Computed values

Formula & Symmetry & Case & Functional & Remark & Result \\
\hline
ZnAlPSe & R3m, rhombohedral & point defect Cu_Al & r2SCAN, against HSE06's band edges & - & deepest defect level measured from the nearest band edge 1.27 eV \\
Ac6OsO12 & R-3, rhombohedral & - & DFT-r2SCAN & the magnetic order is undecided & net magnetic moment μ 0.11 μB/atom \\
beta-trigermanium tetranitride & - & - & the Bethe-Salpeter equation (on r2SCAN's bands) & - & BSE-calculated electron–hole binding energy of the lowest-lying spin-singlet exciton 0.175 eV; energy of the first non-dark singlet exciton relative to the lowest singlet 175 meV; E(S1) − E(T1) 19.3 meV \\
Mn13Ge2 & P-1 & - & r2SCAN+rVV10 & - & G-modulus 40 GPa; Young's modulus E 103 GPa \\